First-principles data

Compound	Case	Functional	Remark	Thermodynamic energy threshold E_thr at 0 K [eV]
gas-phase DI channel e⁻ + GeCl3I → 2e⁻ + GeCl2I⁺ + Cl	-	PBE0-D3(BJ)//ωB97X-D3(BJ)	not checked against measurements	11.78
the gas-phase ion-pair formation e⁻ + Zr(CH2tBu)Cl3 → Zr(CH2tBu)Cl2⁺ (rearranged) + Cl⁻ + e⁻	-	r2SCAN-D4//ωB97X-D3(BJ)	not checked against measurements	7.78
gas-phase ion-pair formation e⁻ + Ta(NtBu)(NH2)2 → Ta(NtBu)(NH2)⁺ + NH2⁻ + e⁻	-	ωB97M-V//ωB97X-D3(BJ)	not checked against measurements	10.25
the gas-phase dissociative electron attachment e⁻ + Ni(MeCp)(allyl) → Ni(MeCp) + allyl⁻	-	PBE0-D3(BJ)//ωB97X-D3(BJ)	not checked against measurements	2.57
gas-phase dissociative ionization e⁻ + Rh(acac)(CO) → Rh(acac) + CO⁺ + 2 e⁻	acac: acetylacetonato	r2SCAN-D4//ωB97X-D3(BJ)	not checked against measurements; a ground state's spin is unsure	16.54
the gas-phase dissociative electron attachment e⁻ + SiMe2(OEt) → SiMe(OEt)⁻ + CH3	-	CCSD(T)//ωB97X-D3(BJ)	not checked against measurements	2.06
gas-phase dissociative electron attachment e⁻ + InMeF2 → InMeF + F⁻	-	ωB97M-V//ωB97X-D3(BJ)	not checked against measurements	1.46
gas-phase dissociative ionization e⁻ + BHMe2 → BHMe + CH3⁺ + 2 e⁻	-	ωB97M-V//ωB97X-D3(BJ)	not checked against measurements	14.26
gas-phase dissociative ionization e⁻ + GaMe(NH2)2 → Ga(NH2)2⁺ + CH3 + 2 e⁻	-	ωB97M-V//ωB97X-D3(BJ)	not checked against measurements	9.95
gas-phase dissociative ionization e⁻ + Re(O)Me → ReO⁺ + CH3 + 2 e⁻	-	PBE0-D3(BJ)//ωB97X-D3(BJ)	not checked against measurements; a ground state's spin is unsure	11.71
Ga(CF3)2⁻ formation from gaseous Ga(CF3)3 by electron-induced dipolar dissociation with loss of CF3⁺	-	r2SCAN-D4//ωB97X-D3(BJ)	not checked against measurements	9.17
gas-phase dissociative electron attachment e⁻ + InMe2(OAc) → InMe(OAc) + CH3⁻	-	r2SCAN-D4//ωB97X-D3(BJ)	not checked against measurements	2.62